DFT results

Task: estimate the r²SCAN result for TaNiIr$_2$ (Pmma, orthorhombic).
Answer: density 18.53 g/cm3, E$_{coh}$ 7.30 eV/atom and density of states at the Fermi level 0.48 per eV per atom

Task: estimate the r²SCAN result for Mn$_2$FeRh$_3$Si$_2$ (R3m, rhombohedral).
Answer: density 8.75 g/cm3, energy relative to competing phases 45 meV per atom, E$_{coh}$ 5.20 eV/atom and density of states at the Fermi level 0.23 per eV per atom

Q: What does r²SCAN give for Mn$_2$Rh$_2$B (P4/mmm, tetragonal)?
A: The density is 8.18 g/cm3, the energy relative to competing phases is 412 meV per atom, the E$_{coh}$ is 4.76 eV/atom and the density of states at the Fermi level is 0.53 per eV per atom.

Q: What does r2SCAN+rVV10 give for ZrTiCl6 (C2)?
A: The density is 2.99 g/cm3, the energy relative to competing phases is -22 meV per atom and the E$_{coh}$ is 4.43 eV/atom.

Task: estimate the r2SCAN+U result for ZnCo$_3$Fe$_8$O$_{16}$ (Pm, monoclinic).
Answer: density 5.26 g/cm3 and energy relative to competing phases 16 meV per atom

Task: estimate the r²SCAN result for Gd$_2$Pd$_5$Ag (P4/mmm, tetragonal).
Answer: density 11.19 g/cm3, energy relative to competing phases -33 meV per atom, E$_{coh}$ 4.71 eV/atom and density of states at the Fermi level 0.16 per eV per atom

Q: What does GGA-PBE give for AuIn2 (C2/m)?
A: The density is 9.82 g/cm3, the energy relative to competing phases is 65 meV per atom, the E$_{coh}$ is 2.74 eV/atom and the density of states at the Fermi level is 0.35 per eV per atom.
Measurements on AuIn2 (Fm-3m) find a density of 10.3 g/cm³.

Q: What does r2SCAN+rVV10 give for MgBe3Se4 (P-43m)?
A: The density is 3.97 g/cm3, the energy relative to competing phases is 82 meV per atom and the E$_{coh}$ is 4.03 eV/atom.

Task: estimate the r2SCAN+D4 result for TiZn$_2$ (R3m, rhombohedral).
Answer: density 6.64 g/cm3 and density of states at the Fermi level 0.601 per eV per atom

Task: estimate the r2SCAN+U result for Sr$_3$Cr$_2$O$_8$ (C2, monoclinic).
Answer: density 4.57 g/cm3 and energy relative to competing phases -20 meV per atom

Task: estimate the r²SCAN result for Cu$_2$Ni(CN)$_3$ (Cmc2$_1$, orthorhombic).
Answer: density 4.21 g/cm3, energy relative to competing phases 438 meV per atom and E$_{coh}$ 5.09 eV/atom

Q: What does r²SCAN give for Li$_2$ZnSiS$_4$ (I-4, tetragonal)?
A: The density is 2.53 g/cm3, the energy relative to competing phases is -24 meV per atom and the E$_{coh}$ is 3.81 eV/atom.

Task: estimate the r²SCAN result for SrSi$_2$S$_5$ (Fd-3m, cubic).
Answer: density 2.64 g/cm3, energy relative to competing phases -4 meV per atom and E$_{coh}$ 4.47 eV/atom

Task: estimate the r²SCAN result for Ba2HfZrO6 (P4/mmm).
Answer: density 7.22 g/cm3, energy relative to competing phases 0 meV per atom and E$_{coh}$ 6.94 eV/atom

Q: What does r2SCAN+rVV10 give for Cd3In2S6 (P3m1)?
A: The density is 4.73 g/cm3, the energy relative to competing phases is 82 meV per atom and the E$_{coh}$ is 3.25 eV/atom.

Q: What does r²SCAN give for Ta$_3$B$_4$C (R-3m, rhombohedral)?
A: The density is 12.92 g/cm3, the E$_{coh}$ is 7.71 eV/atom and the density of states at the Fermi level is 0.355 per eV per atom.

Task: estimate the r²SCAN result for Nb(BF$_4$)F$_4$ (Fmm2, orthorhombic).
Answer: density 2.93 g/cm3, energy relative to competing phases 35 meV per atom and E$_{coh}$ 5.13 eV/atom

Task: estimate the r²SCAN result for RaTe (Fm-3m, cubic).
Answer: density 6.12 g/cm3, energy relative to competing phases -298 meV per atom and E$_{coh}$ 3.87 eV/atom

Q: What does r²SCAN give for U$_2$Mn$_3$FeGe$_4$ (C2, monoclinic)?
A: The density is 9.12 g/cm3, the energy relative to competing phases is 10 meV per atom, the E$_{coh}$ is 4.44 eV/atom and the density of states at the Fermi level is 0.53 per eV per atom.

Task: estimate the r2SCAN+rVV10 result for RbSmO$_2$ (R-3m, rhombohedral).
Answer: density 6.18 g/cm3 and energy relative to competing phases -128 meV per atom

Q: What does r2SCAN+U give for Sr$_2$MnTiO$_6$ (P4/mmm, tetragonal)?
A: The density is 5.42 g/cm3 and the energy relative to competing phases is 21 meV per atom.

Task: estimate the r²SCAN result for KNbF$_6$ (Fm-3m, cubic).
Answer: density 2.17 g/cm3, energy relative to competing phases 13 meV per atom and E$_{coh}$ 4.96 eV/atom

Q: What does r²SCAN give for TiRh$_2$Be (Fm-3m, cubic)?
A: The density is 8.58 g/cm3, the E$_{coh}$ is 5.70 eV/atom and the density of states at the Fermi level is 0.082 per eV per atom.

Q: What does r²SCAN give for ScPt$_2$Si (Pnma, orthorhombic)?
A: The density is 12.00 g/cm3, the energy relative to competing phases is 15 meV per atom, the E$_{coh}$ is 6.21 eV/atom and the density of states at the Fermi level is 0.34 per eV per atom.

Q: What does r2SCAN+U give for K$_2$AgCrCl$_6$ (P-3m1, trigonal)?
A: The density is 2.72 g/cm3 and the energy relative to competing phases is 15 meV per atom.

Task: estimate the r2SCAN+rVV10 result for Na$_2$Bi$_2$Al$_3$F$_{17}$ (P-1, triclinic) (ISPIN = 1).
Answer: density 4.88 g/cm3 and E$_{coh}$ 4.72 eV/atom

Task: estimate the r²SCAN result for SrNi5GeSi2 (Cmcm) (no spin).
Answer: density 6.55 g/cm3, E$_{coh}$ 4.76 eV/atom and density of states at the Fermi level 0.47 per eV per atom

Task: estimate the r²SCAN result for MnMoN$_2$ (Pbcm, orthorhombic).
Answer: density 7.39 g/cm3 and E$_{coh}$ 5.24 eV/atom

Task: estimate the r2SCAN+U result for Rb$_3$Co$_3$F$_{14}$ (P-1, triclinic).
Answer: density 3.81 g/cm3 and energy relative to competing phases 6 meV per atom

Task: estimate the r²SCAN result for Pd$_2$PtCu (P4/mmm, tetragonal).
Answer: density 13.77 g/cm3, energy relative to competing phases 15 meV per atom, E$_{coh}$ 4.52 eV/atom and density of states at the Fermi level 0.96 per eV per atom

Q: What does r2SCAN+U give for KSrCrF$_6$ (P6$_3$, hexagonal)?
A: The density is 4.00 g/cm3 and the energy relative to competing phases is 32 meV per atom.

Q: What does r²SCAN give for RbVP$_2$S$_7$ (C2, monoclinic)?
A: The density is 2.56 g/cm3, the energy relative to competing phases is -31 meV per atom and the E$_{coh}$ is 3.76 eV/atom.